- tetragonal Sb$_2$S$_2$Te in I4/mmm, under 8 GPa pressure: DFT-PBEsol unit-cell parameter a 4.319 Å, c-axis lattice parameter 11.86 Å, D$_{calc}$ 6.530 g/cm³, mean nearest-neighbor separation 2.753 Å, shortest Sb–neighbor distance in the first coordination shell 2.585 Å, longest center-to-vertex distance in the Sb coordination polyhedron 2.585 Å
- cubic NiBe (nickel beryllide) in Pm$\bar{3}$m: DFT (r2SCAN) v$_t$ (polycrystal) 4.022 km s⁻¹, elastic Debye temperature θ$_D$ 648.6 K
- tetragonal BaCaZr$_2$O$_6$ in P4/mmm, with the lattice vectors of SrCaZr$_2$O$_6$: SCAN electron effective mass 0.51 mₑ
- Bi5SbTe6 in P3m1, +1.5% biaxial strain in the (0001) plane: GFN1-xTB (tight binding) atomic volume 31 Å³ per atom
- tetragonal HfGeO$_4$ (hafnium germanate) in P$\bar{4}$m2: DFT-PBEsol (remark: doubtful) harmonic average of the effective mass of holes over crystal directions 1.546 mₑ
- orthorhombic AlB$_5$As$_6$ in Amm2, under 1 GPa pressure: DFT (LDA) (remark: doubtful) electronic density of states near the Fermi level (within about 0.4 eV) 0.081 states/eV per atom
- tetragonal SnSi$_4$Ge$_5$ in I$\bar{4}$, +1% strain along the [001] axis, no transverse cell relaxation: DFT-PBEsol harmonic average of the effective mass of holes over crystal directions 0.115 mₑ, strain energy 0.833 meV/atom, σ$_{uniaxial}$ (tensile > 0) 1.244 GPa
- monoclinic Fe$_3$Pd in C2/m: MACE-MPA-0 (machine-learned potential) (remark: without LO-TO splitting) top zone-centre optical mode 208 cm^-1
- trigonal In$_3$Sc$_5$N$_8$ in P3m1: hybrid DFT (HSE06) calculated bandgap energy 1.8 eV
- PtNi3Si2 in P-3m1: SevenNet-0 (machine-learned potential) atomic volume 12 Å³ per atom
- tetragonal Sr$_2$TiNbO$_6$ in P4/mmm: SevenNet-0 (machine-learned potential) elastic stiffness constant C$_{44}$ 67.23 GPa
- tetragonal BaCa$_2$PAs in P4mm: DFT-PBEsol bulk modulus B 30 GPa